MgRuO4 (space group Pnc2) / r²SCAN / Ru-4d N(E<sub>F</sub>) per eV per Ru atom 0.65 / O-2p N(E<sub>F</sub>) per eV per O atom 0.24
tetragonal Ba<sub>2</sub>Pt<sub>4</sub>AgSn<sub>3</sub> (space group P-4m2) / r²SCAN / Ba-5d N(E<sub>F</sub>) per eV per Ba atom 0.48 / Pt-5d N(E<sub>F</sub>) per eV per Pt atom 0.30 / Ag-4d N(E<sub>F</sub>) per eV per Ag atom 0.063 / Sn-5s N(E<sub>F</sub>) per eV per Sn atom 0.055 / Sn-5p N(E<sub>F</sub>) per eV per Sn atom 0.62
cubic CaAl<sub>7</sub> (space group Fm-3m) / r²SCAN / Ca-3d N(E<sub>F</sub>) per eV per Ca atom 0.29 / Al-3p N(E<sub>F</sub>) per eV per Al atom 0.25
tetragonal VNi<sub>6</sub>Al (space group P4/mmm) / r²SCAN / V-3d N(E<sub>F</sub>) per eV per V atom 0.17 / Ni-3d N(E<sub>F</sub>) per eV per Ni atom 0.13 / Al-3p N(E<sub>F</sub>) per eV per Al atom 0.15
Cu2MnAlTe4 (space group I-42m) / r2SCAN+rVV10 / Cu-3d N(E<sub>F</sub>) per eV per Cu atom 0.36 / Mn-3d N(E<sub>F</sub>) per eV per Mn atom 0.15 / Al-3p N(E<sub>F</sub>) per eV per Al atom 0.045 / Te-5s N(E<sub>F</sub>) per eV per Te atom 0.007 / Te-5p N(E<sub>F</sub>) per eV per Te atom 0.45
triclinic AgAl<sub>6</sub> (space group P-1) / r²SCAN / Ag-4d N(E<sub>F</sub>) per eV per Ag atom 0.092 / Al-3p N(E<sub>F</sub>) per eV per Al atom 0.25
K2NpIr3O12 (space group R-3m) / r²SCAN / Np-6d N(E<sub>F</sub>) per eV per Np atom 0.018 / Np-5f N(E<sub>F</sub>) per eV per Np atom 0.13 / Ir-5d N(E<sub>F</sub>) per eV per Ir atom 0.66 / O-2p N(E<sub>F</sub>) per eV per O atom 0.16
triclinic Ce<sub>4</sub>Ga<sub>2</sub>O<sub>4</sub>S<sub>5</sub> (space group P1) / r²SCAN / Ce-5d N(E<sub>F</sub>) per eV per Ce atom 0.033 / Ce-4f N(E<sub>F</sub>) per eV per Ce atom 2.61 / Ga-4s N(E<sub>F</sub>) per eV per Ga atom 0.058 / Ga-4p N(E<sub>F</sub>) per eV per Ga atom 0.043 / O-2p N(E<sub>F</sub>) per eV per O atom 0.029 / S-3p N(E<sub>F</sub>) per eV per S atom 0.066
Au2ZrSn (space group I4/mmm) / r²SCAN / Au-5d N(E<sub>F</sub>) per eV per Au atom 0.082 / Zr-4d N(E<sub>F</sub>) per eV per Zr atom 0.86 / Sn-5s N(E<sub>F</sub>) per eV per Sn atom 0.055 / Sn-5p N(E<sub>F</sub>) per eV per Sn atom 0.20
rhombohedral Sc<sub>2</sub>CSe (space group R-3m) / r²SCAN / Sc-3d N(E<sub>F</sub>) per eV per Sc atom 0.062 / C-2p N(E<sub>F</sub>) per eV per C atom 0.029 / Se-4p N(E<sub>F</sub>) per eV per Se atom 0.043
monoclinic Pt<sub>3</sub>Sn<sub>2</sub>Ge<sub>2</sub> (space group C2/m) / r²SCAN / Pt-5d N(E<sub>F</sub>) per eV per Pt atom 0.16 / Sn-5s N(E<sub>F</sub>) per eV per Sn atom 0.046 / Sn-5p N(E<sub>F</sub>) per eV per Sn atom 0.45 / Ge-4s N(E<sub>F</sub>) per eV per Ge atom 0.053 / Ge-4p N(E<sub>F</sub>) per eV per Ge atom 0.25
Ru2ZrSn (space group P4/mmm) / r²SCAN / Ru-4d N(E<sub>F</sub>) per eV per Ru atom 0.17 / Zr-4d N(E<sub>F</sub>) per eV per Zr atom 0.015 / Sn-5s N(E<sub>F</sub>) per eV per Sn atom 0.004 / Sn-5p N(E<sub>F</sub>) per eV per Sn atom 0.015
hexagonal Ni<sub>3</sub>Zn<sub>4</sub> (space group P6<sub>3</sub>/m) / r²SCAN / Ni-3d N(E<sub>F</sub>) per eV per Ni atom 0.68 / Zn-3d N(E<sub>F</sub>) per eV per Zn atom 0.011
orthorhombic SrCaSi<sub>3</sub> (space group Cmcm) / r²SCAN / Sr-4d N(E<sub>F</sub>) per eV per Sr atom 0.42 / Ca-3d N(E<sub>F</sub>) per eV per Ca atom 0.38 / Si-3p N(E<sub>F</sub>) per eV per Si atom 0.23
monoclinic BaSrLa<sub>2</sub>Se<sub>4</sub> (space group P2/m) / r2SCAN+rVV10 / Ba-5d N(E<sub>F</sub>) per eV per Ba atom 0.49 / Sr-4d N(E<sub>F</sub>) per eV per Sr atom 0.33 / La-5d N(E<sub>F</sub>) per eV per La atom 0.99 / La-4f N(E<sub>F</sub>) per eV per La atom 0.16 / Se-4p N(E<sub>F</sub>) per eV per Se atom 0.057
cubic Pd<sub>3</sub>Cu<sub>3</sub>B (space group Fd-3m) / r²SCAN / Pd-4d N(E<sub>F</sub>) per eV per Pd atom 0.16 / Cu-3d N(E<sub>F</sub>) per eV per Cu atom 0.093 / B-2p N(E<sub>F</sub>) per eV per B atom 0.27
C15 ScAl<sub>2</sub> (space group Fd-3m) / r²SCAN / Sc-3d N(E<sub>F</sub>) per eV per Sc atom 1.03 / Al-3p N(E<sub>F</sub>) per eV per Al atom 0.23
orthorhombic TiAs<sub>2</sub> (space group Pnnm) / r²SCAN / Ti-3d N(E<sub>F</sub>) per eV per Ti atom 0.30 / As-4s N(E<sub>F</sub>) per eV per As atom 0.012 / As-4p N(E<sub>F</sub>) per eV per As atom 0.099
ScMn2 (space group Cmcm) / r²SCAN / Sc-3d N(E<sub>F</sub>) per eV per Sc atom 0.85 / Mn-3d N(E<sub>F</sub>) per eV per Mn atom 0.49
orthorhombic CeSb<sub>2</sub> (space group Cmce) / r2SCAN+rVV10 / Ce-5d N(E<sub>F</sub>) per eV per Ce atom 0.14 / Ce-4f N(E<sub>F</sub>) per eV per Ce atom 1.11 / Sb-5s N(E<sub>F</sub>) per eV per Sb atom 0.020 / Sb-5p N(E<sub>F</sub>) per eV per Sb atom 0.19
orthorhombic Ca<sub>3</sub>Mg<sub>9</sub>Ag<sub>2</sub> (space group Immm) / r²SCAN / Ca-3d N(E<sub>F</sub>) per eV per Ca atom 0.77 / Ag-4d N(E<sub>F</sub>) per eV per Ag atom 0.027
Hf3NbMn4 (space group Pmmm) / r²SCAN / Hf-5d N(E<sub>F</sub>) per eV per Hf atom 0.58 / Nb-4d N(E<sub>F</sub>) per eV per Nb atom 0.56 / Mn-3d N(E<sub>F</sub>) per eV per Mn atom 0.79
Sr4Ag2N (space group I4/mmm) / r²SCAN / Sr-4d N(E<sub>F</sub>) per eV per Sr atom 0.44 / Ag-4d N(E<sub>F</sub>) per eV per Ag atom 0.014 / N-2p N(E<sub>F</sub>) per eV per N atom 0.15
NbSn (space group Cmcm) / r²SCAN / Nb-4d N(E<sub>F</sub>) per eV per Nb atom 0.74 / Sn-5s N(E<sub>F</sub>) per eV per Sn atom 0.017 / Sn-5p N(E<sub>F</sub>) per eV per Sn atom 0.17
tetragonal Sc<sub>2</sub>HfZrO (space group P4/mmm) / r²SCAN / Sc-3d N(E<sub>F</sub>) per eV per Sc atom 0.59 / Hf-5d N(E<sub>F</sub>) per eV per Hf atom 1.48 / Zr-4d N(E<sub>F</sub>) per eV per Zr atom 0.85 / O-2p N(E<sub>F</sub>) per eV per O atom 0.021
tetragonal La<sub>2</sub>Pt<sub>4</sub>Si<sub>3</sub>Sb (space group P-4m2) / r²SCAN / La-5d N(E<sub>F</sub>) per eV per La atom 0.75 / La-4f N(E<sub>F</sub>) per eV per La atom 0.12 / Pt-5d N(E<sub>F</sub>) per eV per Pt atom 0.31 / Si-3p N(E<sub>F</sub>) per eV per Si atom 0.42 / Sb-5s N(E<sub>F</sub>) per eV per Sb atom 0.065 / Sb-5p N(E<sub>F</sub>) per eV per Sb atom 0.21
monoclinic Au<sub>2</sub>PoS (space group Cm) / r2SCAN+rVV10 / Au-5d N(E<sub>F</sub>) per eV per Au atom 0.054 / Po-6p N(E<sub>F</sub>) per eV per Po atom 0.23 / S-3p N(E<sub>F</sub>) per eV per S atom 0.15
Ag4SbSe5 (space group I4/m) / r²SCAN / Ag-4d N(E<sub>F</sub>) per eV per Ag atom 0.22 / Sb-5s N(E<sub>F</sub>) per eV per Sb atom 0.18 / Sb-5p N(E<sub>F</sub>) per eV per Sb atom 0.15 / Se-4p N(E<sub>F</sub>) per eV per Se atom 0.68
SrMnRhP2 (space group I-4m2) / r²SCAN / Sr-4d N(E<sub>F</sub>) per eV per Sr atom 0.20 / Mn-3d N(E<sub>F</sub>) per eV per Mn atom 0.46 / Rh-4d N(E<sub>F</sub>) per eV per Rh atom 0.55 / P-3p N(E<sub>F</sub>) per eV per P atom 0.29
hexagonal YZnIn (space group P6<sub>3</sub>mc) / r²SCAN / Y-4d N(E<sub>F</sub>) per eV per Y atom 0.26 / Zn-3d N(E<sub>F</sub>) per eV per Zn atom 0.005 / In-5s N(E<sub>F</sub>) per eV per In atom 0.003 / In-5p N(E<sub>F</sub>) per eV per In atom 0.095
tetragonal Mg<sub>3</sub>PdGa<sub>12</sub> (space group P4/mmm) / r²SCAN / Pd-4d N(E<sub>F</sub>) per eV per Pd atom 0.29 / Ga-4s N(E<sub>F</sub>) per eV per Ga atom 0.14 / Ga-4p N(E<sub>F</sub>) per eV per Ga atom 0.30
tetragonal VW<sub>5</sub>Mo<sub>4</sub> (space group P4/mmm) / r²SCAN / V-3d N(E<sub>F</sub>) per eV per V atom 0.67 / W-5d N(E<sub>F</sub>) per eV per W atom 0.33 / Mo-4d N(E<sub>F</sub>) per eV per Mo atom 0.37